DFT results

formula	space group	case	functional	remark	result
Ca3Pt6PdB2 (calcium platinum palladium boride)	C2/m	neutral Pt vacancy (12-fold site), periodic cell with 36 atoms	DFT (PBEsol)	-	density of states within about 0.4 eV of the Fermi level 0.279 states/eV per atom
Ta3W3Mo2 intermetallic	P-1	neutral Mo-on-Ta antisite defect (next to 8 W), periodic cell with 32 atoms	r2SCAN+SOC	-	density of states within about 0.4 eV of the Fermi level 0.470 states/eV per atom
Ba2AgAuSb2	P-6m2	Si substituting for Sb (next to 3 Ag), 1 in 8	r2SCAN+SOC	-	density of states within about 0.4 eV of the Fermi level 0.220 states/eV per atom
Ti4Nb3 intermetallic	P2_1/m	neutral Nb vacancy (site 2 of 3), periodic cell with 28 atoms	r2SCAN+D3(BJ)-ATM	-	density of states within about 0.4 eV of the Fermi level 1.368 states/eV per atom
BaPt4In intermetallic	F-43m	-	PBEsol+U	doubtful	density of states within about 0.4 eV of the Fermi level 0.365 states/eV per atom
ordered Zr0.5Ti0.5Se2	P2/m	Rh at the Ti position, dopant: Rh, 25%	HSE06+D3(BJ)	-	density of states within about 0.4 eV of the Fermi level 0.176 states/eV per atom
Li2ScMnS4 (lithium scandium manganese sulfide)	P2/m	Cd at the Sc position, 1 in every 4 substituted	HSE12s	-	density of states within about 0.4 eV of the Fermi level 0.147 states/eV per atom; spin polarisation near the Fermi level 86.32 %; net spin moment of the cell 15 μB; largest spin moment on one atom 4.179 μB
La2Rh3GaSi4 (lanthanum rhodium gallium silicide)	P-4m2	neutral Si vacancy (site 2 of 3), periodic cell with 30 atoms	r2SCAN+SOC	-	density of states within about 0.4 eV of the Fermi level 0.532 states/eV per atom
Ta3AlB8	P6/mmm	-	DFT-LDA	doubtful: the average over energy may be far from the value at the Fermi level itself, and can even change the other way	density of states within about 0.4 eV of the Fermi level 0.238 states/eV per atom
Mg5Pt3	I4/mcm	-	N12	-	density of states within about 0.4 eV of the Fermi level 0.371 states/eV per atom
VMnS4 (vanadium manganese sulfide)	P-1	-	HSE06 hybrid DFT	doubtful: the run may have ended in a false, metastable or unconverged electronic or spin state	density of states within about 0.4 eV of the Fermi level 0.193 states/eV per atom; spin polarisation near the Fermi level 84.92 %; largest spin moment on one atom 3.476 μB
SrIn5 intermetallic	P6/mmm	neutral Sr vacancy, periodic cell with 36 atoms	DFT (PBEsol)	doubtful	density of states within about 0.4 eV of the Fermi level 0.506 states/eV per atom